Calculated properties

We ran r²SCAN+rVV10 on the reaction Si2H6 → SiH3* + SiH3* on amorphous HfO<sub>2</sub> with 6.7 OH per 100 Å² of surface (1.19 nm² supercell) (remark: one patch of a glass that a learned potential made; other bonds change too) and found that its bond distance of the new Si-O bond in the final state is 1.63 angstrom and its bond distance of the new Si-Hf bond in the final state is 2.89 angstrom.

When (cyclopentadienyl)tris(dimethylamido)hafnium adsorbed on a full inhibitor layer of isopropanol (bound by iPrOH → C3H7O* + ½ H2; 3.4 per nm²), less one molecule per cell, on clean (111) facet of Cu (1.48 nm² supercell) is calculated with optB88-vdW//r²SCAN+rVV10 (remark: not checked against measurements), the molecular adsorption energy, E(surface + molecule) − E(surface) − E(molecule) is -1.28 eV.

We ran transition-state theory on rev-vdW-DF2//r²SCAN+rVV10 on the reaction [C4H9S]* + AlEt3 → Et* + [C4H9S]AlEt2 (AlEt3 = triethylaluminium) at a full inhibitor layer of butanethiol (bound by BuSH → C4H9S* + ½ H2; 5.7 per nm²), less one molecule per cell, on clean (0001) facet of Ru (10 Pa gas pressure, 1.57 nm² cell) (remark: not checked against measurements; no saddle was found; the products lie above the transition state; with estimated vibrations) and found that its log10 of the fraction of impinging molecules that react at 250 °C is -13.5.

We ran r²SCAN+rVV10 on the reaction O-[C4H12NSi]* + Mo(NMe2)4 → O-Mo(NMe2)3* + [C4H12NSi]NMe2 (Mo(NMe2)4 = tetrakis(dimethylamido)molybdenum) at a full inhibitor layer of bis(dimethylamino)dimethylsilane (bound by SiMe2(NMe2)2 + H* → SiC4H12N* + C2H7N; 2.1 per nm²), less one molecule per cell, on amorphous SiO<sub>2</sub> with 4.1 OH per 100 Å² of surface (1.45 nm² supercell) (remark: an unconfirmed saddle; one patch of a glass that a learned potential made; the reference layer relaxed to a lower form; the slab has a lower form) and found that its d(Si–N) of the reacting pair at the TS is 2.59 angstrom, its d(Mo–O) of the reacting pair at the TS is 3.48 angstrom, its d(Si–O) of the reacting pair at the TS is 1.72 angstrom and its d(Mo–N) of the reacting pair at the TS is 2.06 angstrom.

We ran transition-state theory on r²SCAN+rVV10 on the reaction Co(CO)3(NO) → O* + C3CoNO3* on clean TiN(100) surface (10 Pa gas pressure, 1.16 nm² cell) (remark: this method missed its lab check on sticking probabilities; its electronic state is in doubt; other bonds change too; the adsorbed molecule has a nearly broken bond) and found that its Arrhenius activation energy at 250 °C, relative to the adsorbed state is 0.70 eV, its log10(A / s⁻¹) for the reaction from the adsorbed state at 250 °C is 14.0 and its log10 of the rate constant from the adsorbed state in s⁻¹ at 250 °C is 7.3.

When the reaction [C3H2N2]H* + MoCl5 → [C3H2N2]MoCl4* + HCl at a full inhibitor layer of imidazole (bound by imidazole → C3H3N2* + ½ H2; 6.1 per nm²) on clean (110) facet of W (10 Pa gas pressure, 1.48 nm² cell) is calculated with transition-state theory on r²SCAN+rVV10 (remark: not checked against measurements; each molecule is taken to wait as the bound ion; from a constrained structure, not a true saddle; the adsorbed precursor is ionized, so this holds only at about one per cell; with estimated vibrations), the Arrhenius activation energy at 400 °C, relative to the adsorbed state is 1.89 eV, the log10(A / s⁻¹) for the reaction from the adsorbed state at 400 °C is 11.4 and the log10 of the rate constant from the adsorbed state in s⁻¹ at 400 °C is -2.8.

We ran ωB97M-V//r²SCAN+rVV10 on the reaction C4H11O3Si* + H2 → Si(nBu)(OH)3 + H* at a full inhibitor layer of butyltrihydroxysilane (bound by Si(nBu)(OH)3 + OH* → SiC4H11O3* + H2O; 3.6 per nm²) on amorphous Al<sub>2</sub>O<sub>3</sub> with 7.2 OH per 100 Å² of surface (1.11 nm² supercell) (remark: r2SCAN+rVV10 missed its lab check on layers' densities and losses; one patch of a glass that a learned potential made; the slab has a lower form) and found that its surface reaction barrier starting from the adsorbed state is 2.38 eV, its transition-state energy relative to the separated reactants is 2.34 eV, its ΔE, separated reactants → adsorbed products is 1.76 eV, its reaction energy from the separated reactants to the separated products is 2.95 eV and its byproduct desorption energy, E<sub>des</sub> is 1.19 eV.

When bis(cyclopentadienyl)nickel adsorbed on amorphous Si<sub>3</sub>N<sub>4</sub> with 4.3×10¹⁴ cm⁻² NH<sub>2</sub> and 4.3×10¹⁴ cm⁻² NH (10 Pa gas pressure, 1.16 nm² cell) is calculated with transition-state theory on ωB97M-V//r²SCAN+rVV10 (remark: not checked against measurements; one patch of a glass that a learned potential made; the slab has a lower form), the log10(θ) at adsorption-desorption equilibrium for the intact molecule, 250 °C, reactions ignored is -5.6.

We ran transition-state theory on optB88-vdW//r²SCAN+rVV10 on the reaction C4H9S* → C4H9* + S* at a full inhibitor layer of butanethiol (bound by BuSH → C4H9S* + ½ H2; 5.9 per nm²) on clean (110) facet of Mo (1.54 nm² supercell) (remark: r2SCAN+rVV10 missed its lab check on layers' densities and losses; a structure isn't fully relaxed; the loss may only thin the layer; the product can fall back, so it assumes a further step that takes 1 s; the products may lie far above their lowest places; with estimated vibrations) and found that its lg(r<sub>net</sub> / s⁻¹) per site, competing pathways excluded, T = 150 °C is 2.4, its lg(r<sub>net</sub> / s⁻¹) per site, competing pathways excluded, T = 250 °C is 1.9, its lg(r<sub>net</sub> / s⁻¹) per site, competing pathways excluded, T = 350 °C is 1.5 and its lg(r<sub>net</sub> / s⁻¹) per site, competing pathways excluded, T = 450 °C is 1.3.